thermal atomic layer deposition of iridium on the Ir(211) surface from CpIr(η4-C4H6) followed by N2H4, doses: 10 Pa for 2 s then 100 Pa for 10 s, with 5 s purges / a mean-field microkinetic model on optB88-vdW//rev-vdW-DF2 (worse than guessing on published processes) (remark: this model missed its lab check; every site acts as a step edge in the model; the precursor already loosens a ligand as it lands; the model has no sink for the precursor's carbon, so any that stays limits growth; self-limited growth, with solid C favoured; not yet steady) / net GPC (Ir, 200 °C) 0.66 atoms/nm²